First-principles data

Within r2SCAN+SOC, n-type carriers in Cs2AgTaS4 (No. 70) is found to have a thermopower S with 1e+18 carriers/cm³ at 900 K of -774 uV/K, a thermopower S with 1e+19 carriers/cm³ at 900 K of -576 uV/K, a thermopower S with 1e+20 carriers/cm³ at 900 K of -377 uV/K and a thermopower S with 1e+21 carriers/cm³ at 900 K of -182 uV/K.

Hole-type charge carriers in BaSn (No. 63) was studied in r2SCAN+SOC (remark: The undoped crystal's own electrons and holes change the coefficient by 10 μV/K or more up to 10²⁰ per cm³ at 300 K, up to 10²⁰ at 600 K and up to 10²¹ at 900 K, and the second set's often at heavier doping and lower temperature too. Those values, of which some even have their sign reversed, hang on the overlap, and on giving electrons and holes the same relaxation time. r2SCAN can close a real gap. HSE06 gives these bands no gap), where its thermopower S with 1e+18 carriers/cm³ at 900 K equals -16 uV/K, its thermopower S with 1e+19 carriers/cm³ at 900 K equals -15 uV/K, its thermopower S with 1e+20 carriers/cm³ at 900 K equals -12 uV/K and its thermopower S with 1e+21 carriers/cm³ at 900 K equals 8 uV/K.

Within HSE06+SOC, hole-type charge carriers in CaRu2As2 (No. 139) is found to have a thermopower S with 1e+18 carriers/cm³ at 900 K of -2 uV/K, a thermopower S with 1e+19 carriers/cm³ at 900 K of -2 uV/K, a thermopower S with 1e+20 carriers/cm³ at 900 K of -2 uV/K and a thermopower S with 1e+21 carriers/cm³ at 900 K of -2 uV/K.

Hole-type charge carriers in vacancy-ordered double perovskite Cs2TiCl6 was studied in r2SCAN+SOC, where its thermopower S with 1e+18 carriers/cm³ at 900 K equals 843 uV/K, its thermopower S with 1e+19 carriers/cm³ at 900 K equals 645 uV/K, its thermopower S with 1e+20 carriers/cm³ at 900 K equals 446 uV/K and its thermopower S with 1e+21 carriers/cm³ at 900 K equals 249 uV/K.

Within r2SCAN+SOC, holes in Ag2HgGeTe2S2 (Fmm2) (remark: The undoped crystal's own electrons and holes change the coefficient by 10 μV/K or more up to 10¹⁹ per cm³ at 300 K, up to 10²⁰ at 600 K and up to 10²⁰ at 900 K, and the second set's often at heavier doping and lower temperature too. Those values, of which some even have their sign reversed, hang on the overlap, and on giving electrons and holes the same relaxation time. r2SCAN can close a real gap. HSE06 gives these bands a gap of 0.43 eV) is found to have a thermopower S with 1e+18 carriers/cm³ at 900 K of -45 uV/K, a thermopower S with 1e+19 carriers/cm³ at 900 K of -24 uV/K, a thermopower S with 1e+20 carriers/cm³ at 900 K of 148 uV/K and a thermopower S with 1e+21 carriers/cm³ at 900 K of 120 uV/K.

Within HSE06+SOC, hole-type charge carriers in MgCdSn2As4 (No. 82) is found to have a thermopower S with 1e+18 carriers/cm³ at 900 K of 574 uV/K, a thermopower S with 1e+19 carriers/cm³ at 900 K of 445 uV/K, a thermopower S with 1e+20 carriers/cm³ at 900 K of 258 uV/K and a thermopower S with 1e+21 carriers/cm³ at 900 K of 113 uV/K.

Within HSE06+SOC, holes in alpha-quartz GeO2 (P3121) (remark: The holes are so heavy that they may hop rather than move in bands, which the calculation assumes) is found to have a thermopower S with 1e+18 carriers/cm³ at 900 K of 914 uV/K, a thermopower S with 1e+19 carriers/cm³ at 900 K of 716 uV/K, a thermopower S with 1e+20 carriers/cm³ at 900 K of 517 uV/K and a thermopower S with 1e+21 carriers/cm³ at 900 K of 319 uV/K.

Hole-type charge carriers in Mg2Zn3SeS4 (No. 119) was studied in r2SCAN+SOC, where its thermopower S with 1e+18 carriers/cm³ at 900 K equals 792 uV/K, its thermopower S with 1e+19 carriers/cm³ at 900 K equals 594 uV/K, its thermopower S with 1e+20 carriers/cm³ at 900 K equals 396 uV/K and its thermopower S with 1e+21 carriers/cm³ at 900 K equals 204 uV/K.

Hole-type charge carriers in CdInSbTe (No. 160) was studied in r2SCAN+SOC (remark: The undoped crystal's own electrons and holes change the coefficient by 10 μV/K or more up to 10¹⁸ per cm³ at 600 K and up to 10¹⁹ at 900 K, and the second set's often at heavier doping and lower temperature too. Those values, of which some even have their sign reversed, hang on the gap, and on giving electrons and holes the same relaxation time. r2SCAN usually makes a gap too narrow. HSE06 gives these bands a gap of 0.55 eV), where its thermopower S with 1e+18 carriers/cm³ at 900 K equals -64 uV/K, its thermopower S with 1e+19 carriers/cm³ at 900 K equals 317 uV/K, its thermopower S with 1e+20 carriers/cm³ at 900 K equals 197 uV/K and its thermopower S with 1e+21 carriers/cm³ at 900 K equals 77 uV/K.

N-type carriers in ZrCl (No. 166) was studied in HSE06+SOC, where its thermopower S with 1e+18 carriers/cm³ at 900 K equals -34 uV/K, its thermopower S with 1e+19 carriers/cm³ at 900 K equals -35 uV/K, its thermopower S with 1e+20 carriers/cm³ at 900 K equals -46 uV/K and its thermopower S with 1e+21 carriers/cm³ at 900 K equals -100 uV/K.

N-type carriers in Rb3ScF6 (No. 225) was studied in r2SCAN+SOC, where its thermopower S with 1e+18 carriers/cm³ at 900 K equals -554 uV/K, its thermopower S with 1e+19 carriers/cm³ at 900 K equals -358 uV/K and its thermopower S with 1e+20 carriers/cm³ at 900 K equals -172 uV/K.

Within r2SCAN+SOC, hole-type charge carriers in NaCa2Si3O8(OH) (No. 2) (remark: The holes are so heavy that they may hop rather than move in bands, which the calculation assumes) is found to have a thermopower S with 1e+18 carriers/cm³ at 900 K of 863 uV/K, a thermopower S with 1e+19 carriers/cm³ at 900 K of 665 uV/K, a thermopower S with 1e+20 carriers/cm³ at 900 K of 467 uV/K and a thermopower S with 1e+21 carriers/cm³ at 900 K of 268 uV/K.